According to r²SCAN, Pd6PtCu5 (Cmmm) has a DOS(EF) of 0.73 per eV per atom.

According to r²SCAN+rVV10, the cesium thulium zinc selenide CsTmZnSe3 (Cmcm) (remark: 4f levels left out) has a ∂Eg/∂p of -68.9 meV/GPa, a computed derivative of the band gap with respect to ln V of 2.01 eV, a computed change in the smallest direct energy gap per unit volumetric strain of 0.24 eV and a K of 29.1 GPa.

According to r²SCAN, Sc2PdB6 (Pbam) has a ρ × λ (worst axis) of 36.4 ×10⁻¹⁶ Ω m².

At the r²SCAN level, the scandium nickel silicide Sc3Ni11Si4 (P63/mmc) shows a volume-normalized absorption cross section of a small nanosphere in water (400–700 nm) of 17 μm²/μm³ and a volume-normalized absorption cross section of a small nanosphere in water (700–1350 nm) of 4.3 μm²/μm³.

According to r²SCAN, epsilon′-Mg54Ag17 has a computed energy band gap of 0.0 eV.

According to r²SCAN, CaRh6GeAs3 (P-6m2) has a Rh–As nearest-neighbor distance of 2.43 Å, a Rh–Ge nearest-neighbor distance of 2.51 Å and a Ca–As nearest-neighbor distance of 3.02 Å.

According to r²SCAN, the scandium ruthenium silicide Sc3Ru2Si3 (Cmcm) has a Sc 3d partial density of states at the Fermi level per eV per Sc atom of 0.43, a Ru 4d partial density of states at the Fermi level per eV per Ru atom of 0.38 and a Si 3p partial density of states at the Fermi level per eV per Si atom of 0.16.

According to r²SCAN+rVV10, La3N2 (P-3m1) has a bare conduction-electron plasma energy Ep of 3.06 eV, a minimum Drude plasma frequency over polarization directions of 2.53 eV, a lowest plasmon frequency of 11.67 eV, a solar-weighted absorptance of an optically thick sample of 56 %, a luminous transmittance of a 10 nm thick film of 63 % and a width of the hyperbolic region of 0.00 eV.